Calculated properties

Q: What does EAM (force field) give for Pt8PdAl2(001) surface (space group C2/m, monoclinic) (film thickness 5.9 Å)?
A: The surface energy is 2.0 J/m².

Q: What does DFT-HSE06 give for Y2SnC(11-20) surface (space group P63/mmc, hexagonal) (film thickness 7.2 Å) (remark: doubtful: it includes the strain energy of another functional's geometry)?
A: The surface energy is 1.1 J/m².